First-principles data

Within HSE06, the (010) surface plane of V2SiO4 in Pnma (terminated by half a plane of V, with O beneath, from the bulk band edges) is found to have an E_vac − E_CBM of 1.18 eV.